In(110) (I4/mmm) on TaMoN(001) (P4/nmm) was studied in r2SCAN+rVV10, where its interfacial work of separation equals 1.26 J/m², its closest atomic contact across the interface equals 2.97 Å and its work function of In minus that of TaMoN equals 1.49 eV. MgAg(110) (Pm-3m) on ZrO2(101) (P42/nmc), coincidence cell 3 was studied in r2SCAN+rVV10 (remark: this method failed a lab check: work of separation), where its interfacial work of separation equals 0.978 J/m². Bi(0001) on LaOBr(001) (matlockite structure) was studied in r2SCAN+rVV10 (remark: this method failed a lab check: a work of adhesion's change between two substrates), where its interfacial work of separation equals 0.260 J/m². Within r2SCAN+rVV10, LaYO3(100) (Pnma) on RbO(001) (Immm) is found to have an interfacial work of separation of 0.259 J/m², a closest atomic contact across the interface of 2.95 Å and an interface dipole Δ of 1.05 eV. Within r2SCAN+rVV10, YB6(111) (Pm-3m) on Ru(0001) (P63/mmc) is found to have an interfacial work of separation of 3.48 J/m², a closest atomic contact across the interface of 2.13 Å and a work function of YB6 minus that of Ru of -0.790 eV. Within r2SCAN+rVV10, Cmmm Nb5B6(010) on I4/mmm CsAuCl3(001) (remark: this method failed a lab check: work of separation) is found to have an interfacial work of separation of 2.76 J/m². Within r2SCAN+rVV10, Li(100) (Im-3m) on ZrRh3(100) (Pm-3m) is found to have an interfacial work of separation of 2.88 J/m², a closest atomic contact across the interface of 2.53 Å and a work function of Li minus that of ZrRh3 of -1.81 eV. Within r2SCAN+rVV10, R3m NiS(02-21) on Cmc21 BaZnF4(010) (remark: this method failed a lab check: work of separation) is found to have an interfacial work of separation of 0.369 J/m².